CsCu₂Br₃ in Cmcm, #63 was studied in DFT (PBEsol), where its lowest zone-centre optic mode frequency (negative when imaginary) equals 18.40 cm^-1, its average electronic part of the relative permittivity equals 3.890 and its static refractive index n(0) averaged over directions equals 1.972.

Within WC, CoNiP in P4/nmm (+3% biaxial strain in the (100) plane, other dimensions held) is found to have a calculated band gap of 0.00 eV.

MnAg₉Au₂ in P4/mmm, #123 was studied in PET-OMat-S (machine-learned potential), where its lowest zone-centre optic mode frequency (negative when imaginary) equals 46.35 cm^-1.

Ta₂NbWSe₈ in Pmm2, #25 was studied in LAK, where its calculated band gap equals 0.00 eV.